Computed values

compound; symmetry; case; method; remark; result
GaAl3As4; P3m1, trigonal; neutral missing aluminum atom (site 6 of 6), periodic cell with 64 atoms; r²SCAN; doubtful: the moment doesn't fit the electron count, so bands are partly filled on this k-mesh; "total magnetization of the cell 1.206 μB; highest spin moment of any atom 0.309 μB"
Fe6In2SnPb3; Imm2; -; PET-OMat-S (machine-learned potential); not the ground state; "transverse elastic wave velocity in the polycrystal 2.115 km/s; Debye temperature (elastic) 261.0 K"
RbK2TlCl4; P2/m, monoclinic; -; HSE; -; "calculated widest band gap in the vicinity of the Fermi level 5.154 eV; calculated HOMO-LUMO gap 5.154 eV"
AlVO3; C2/m, monoclinic; -; r²SCAN; -; enthalpy of formation -2.94 eV/atom
SnGeSeTe; Cc, monoclinic; -; GGA-PBEsol; -; "a-axis length 8.621 Å; length of lattice vector b 8.416 Å; lattice constant c 7.304 Å"
NiCuTe(110) slab; F-43m, cubic; slab thickness = 10.2 Å; GGA-PBEsol; -; E_surf 0.86 J/m2
InGa3Se4; Pm-3m, cubic; -; HSE; -; enthalpy of formation -0.38 eV/atom
Ca2RuIrSn4; Pm, monoclinic; -; GGA-PBEsol; -; cell volume per atom 21.8 Å³/atom
MnBiO4(010) slab; Cmmm, orthorhombic; slab thickness = 13.5 Å; r²SCAN; -; WF 6.04 eV
4H-silicon carbide; -; manganese substituting for silicon (site 2 of 2), 1-in-16 replacement; r²SCAN; -; "total magnetization of the cell 3 μB; highest spin moment of any atom 3.056 μB"
Mg3HfTiMnN6; C2, monoclinic; -; HSE12; -; net magnetic moment μ 0.25 μB/atom
La2Cu3Ge; Fmmm, orthorhombic; -; r²SCAN+SOC; -; electronic density of states near the Fermi level (within about 0.4 eV) 0.614 states/eV per atom
In3GaSe2S2; Pm; -; SevenNet-0+D3(BJ) (machine-learned potential); -; bulk elastic modulus 32 GPa
InSn3Se4; P4/mmm; -; r²SCAN; -; calculated band gap 0.00 eV
PbZrO3 (PZO); Imma, orthorhombic; gold substituting for lead, 1-in-8 replacement; GGA-PBEsol; doubtful; "total magnetization of the cell 0.358 μB; highest spin moment of any atom 0.093 μB"
Rb2Ni3S4(110) slab; Fmmm, orthorhombic; slab thickness = 7.5 Å; GGA-PBEsol; -; calculated band gap 0.00 eV
LiBiF4(101) slab; I4_1/a, tetragonal; slab thickness = 14.3 Å; HSE; -; E_surf 0.46 J/m2
RuNi3Al4(110) slab; P4/mmm, tetragonal; slab thickness = 4.2 Å; r²SCAN+rVV10; -; E_surf 2.21 J/m2
Ag4Al3; R3, rhombohedral; neutral missing silver atom (site 1 of 2), Ag-rich environment, 28 atoms per supercell; PET-OMat-S (machine-learned potential); -; formation enthalpy 0.57 eV
Cd3Zn3S4Se2; P1; neutral Cd vacancy (next to 2 S and 2 Se), 36-atom cell, from the pure elements; PET-OMat-S (machine-learned potential); -; formation enthalpy 3.23 eV
In2Ga5As2Sb5; Imm2; Se substituting for As, 1 in 4; HSE; doubtful; substitutional energy 0.28 eV
EuCa6; R-3, rhombohedral; -; GGA-PBEsol; -; net magnetic moment μ 1.06 μB/atom
HfTaSe; P4/nmm, tetragonal; neutral missing hafnium atom, periodic cell with 24 atoms; rVV10; -; electronic density of states near the Fermi level (within about 0.4 eV) 0.624 states/eV per atom
Mg8In6AlCd; I4/mmm, tetragonal; -; MACE-MPA-0 (machine-learned potential); -; bulk elastic modulus 40 GPa
Pd4Cu; I4/mmm; (110) surface, 7.7 Å film; r²SCAN; -; WF 5.05 eV
Zr2NiPt; Pmc2_1, orthorhombic; -; SG4; -; electronic density of states near the Fermi level (within about 0.4 eV) 0.830 states/eV per atom
Mo4Rh8CoNi3; Cm; -; GGA-PBEsol; -; enthalpy of formation -0.19 eV/atom
Y3IrAg2; P-3m1, trigonal; -; PET-OMat-S (machine-learned potential); -; cell volume per atom 22.5 Å³/atom
InGa3P2Sb2; C2, monoclinic; -; PBEsol+D3(BJ); -; conduction-band effective mass 0.04 m_0
SrLaAuSTe2(010) slab; Cmcm, orthorhombic; slab thickness = 7.2 Å; PBEsol+D3(BJ); -; ionisation energy 3.92 eV
Zn3S2Se(10-10) slab; P31m, trigonal; slab thickness = 5.8 Å; r²SCAN+SOC; doubtful: it includes the strain energy of another functional's geometry; E_surf 0.47 J/m2
Ti2VSi2Ge(010) slab; Cmmm, orthorhombic; slab thickness = 10.7 Å; r²SCAN; -; E_surf 1.08 J/m2